Simulation summary

rutile-type TiO<sub>2</sub> with 1 Bi on the Ti sublattice and 1 F on the O sublattice per 8-formula-unit cell (lowest arrangement found, stress-free, space group Cm, the ideal rutile cell's axes a ≤ b) was studied in DFT (PBEsol) (remark: the same calculation in r2SCAN+rVV10 missed its lab check; undoped rutile TiO2 comes out much too soft), where its soft-mode frequency along a equals 204 cm-1, its soft-mode frequency along b equals 204 cm-1, its soft-mode frequency along c equals 145 cm-1, its soft-mode share of the ionic permittivity along a equals 0.40, its soft-mode share of the ionic permittivity along b equals 0.40 and its soft-mode share of the ionic permittivity along c equals 0.11.
Within HSE06 on r²SCAN+rVV10 geometries, a vacuum-separated Hf<sub>0.5</sub>Zr<sub>0.5</sub>O<sub>2</sub> (001) slab containing 3 cation planes and constructed from the tetragonal structure (space group P42/nmc) (indexed on a 3.6 × 3.6 × 5.2 Å cell, Hf and Zr in alternate planes, bare) (remark: not checked against measurements) is found to have a surface energy (mean of both faces) of 1.25 J/m2, an energy relative to the bulk monoclinic (P21/c) phase of 793.5 meV per cation, an energy of the crystal that it was cut from relative to the bulk monoclinic (P21/c) phase of 124.3 meV per cation and a magnitude of the difference between its faces' vacuum levels of 0.01 eV.
a free pair of neutral gold atoms (lowest electronic state found, relative to the separate atoms) was studied in scalar-relativistic LDA (remark: not checked against measurements), where its interaction energy (1 Å apart) equals 356.5 eV, its interaction energy (1.1 Å apart) equals 227.8 eV, its interaction energy (1.2 Å apart) equals 146.3 eV, its interaction energy (1.3 Å apart) equals 94.09 eV, its interaction energy (1.4 Å apart) equals 59.56 eV and its interaction energy (1.5 Å apart) equals 37.17 eV.
Within r²SCAN with half a core hole, an O atom (neighbours Ga at 1.83 Å (which has 4 O), Zn at 1.91 Å (3 O), In at 2.14 Å (6 O)) in amorphous InGaZnO4 of low density (5.24 g/cm³) (defect-free, quenched sample 3, 1 eV broadening, energy scale calibrated to ZnO's measured peak) (remark: not checked against measurements; a learned potential made the glass) is found to have a peak cross-section of the O K-edge absorption (1st of 4 peaks) of 1.09 Mb, a peak cross-section of the O K-edge absorption (2nd of 4 peaks) of 0.96 Mb, a peak cross-section of the O K-edge absorption (3rd of 4 peaks) of 1.00 Mb and a peak cross-section of the O K-edge absorption (4th of 4 peaks) of 0.59 Mb.
Within optB88-vdW//r²SCAN+rVV10, the reaction [C4H9O3P]H* + Ru(EtCp)(dmpd) → [C4H9O3P]Ru(EtCp)* + Hdmpd (Ru(EtCp)(dmpd) = (2,4-dimethylpentadienyl)(ethylcyclopentadienyl)ruthenium) at a full inhibitor layer of butylphosphonic acid (bound by BuPO3H2 + OH* → PC4H10O3* + H2O; 3.4 per nm²) on amorphous SiO<sub>2</sub> with 4.1×10¹⁴ OH/cm² (1.45 nm² cell) (remark: not checked against measurements; one patch of a glass that a learned potential made; the separated products may be too high; the slab has a lower form) is found to have a reaction energy (from the separated reactants to the separated products) of 0.88 eV.
Within RPBE//r²SCAN+rVV10, the reaction In(hfac)* + 2 F* → In vacancy + InF2(hfac)(g) at a top In atom (originally bonded to 3 O and 3 F) on fluorinated bixbyite In2O3(111), with 3.4 F per nm² (1.78 nm² cell) (remark: not checked against measurements; a state may be metastable) is found to have a desorption energy of the etch product of 2.09 eV.
perovskite SrTiO3 with 5 Ca for Sr in 8 formula units (one quasi-random cell, stress-free, space group Pm, pseudocubic axes a ≤ b ≤ c) was studied in DFT-LDA (remark: not checked against measurements; the perovskite cell's tilts and polarity may come from its cation order; omits the quantum motion that keeps real SrTiO3 non-polar; includes local shifts around the defects), where its mean polar displacement of Ti along a equals 0.000 Å, its mean polar displacement of Ti along b equals 0.037 Å and its mean polar displacement of Ti along c equals 0.038 Å.
Within HISS, interstitial H near the interface of Hf<sub>0.5</sub>Zr<sub>0.5</sub>O<sub>2</sub>/SiO<sub>2</sub> on Si(001) (1.4 Å into the amorphous Hf0.5Zr0.5O2 from interface 3, the second interface of SiO2 with Hf0.5Zr0.5O2, bonded to 1 O at charge +1, bonded to 1 Hf + 1 Zr at charge -1, Fermi level at the VBM of Si, against H2 molecules) (remark: one site in one model; not checked against measurements) is found to have a formation energy (charge +1) of -0.51 eV.